Simulation summary

## trigonal iron thiogallate, opposite spins on successive (101̄0) layers
SOGGA11 results
remark: doubtful: it includes the strain energy of another functional's geometry
energy difference E − E(FM start): 13.68 meV per Fe atom